Computed values

Formula, Case, Theory, Remark, NQCC C_Q for Ga-71 [MHz], Quadrupolar asymmetry
low-density amorphous structure of InGaZnO₄ at 5.24 grams per cubic centimetre, "Ga atom (bonded to 4 O; 3.96 Å from the defect) at interstitial H (charge -1; as a hydroxyl; nearest metals Zn at 2.4 Å, Zn at 2.4 Å, Ga at 2.6 Å, In at 2.9 Å and In at 3.5 Å)", r2SCAN, "such values missed their lab check; a learned potential made the glass; it may ionize in a larger cell; metals trap two of the electrons, and in HSE06 such forms are almost never as stable as charge +1", -13.4, 0.11
amorphous Ga2O3, "Ga atom (with a share of the trapped electrons; neighbours O at 1.90, 1.90 and 1.93 Å; nearest metal Ga at 2.60 Å; 1.36 Å from the defect) at an O vacancy (charge 0; the missing O was bonded to 3 Ga; nearest metals Ga at 1.4 Å, Ga at 1.6 Å, Ga at 2.1 Å, Ga at 3.0 Å and Ga at 3.4 Å)", r2SCAN, such values missed their lab check; a learned potential made the glass, -18.5, 0.77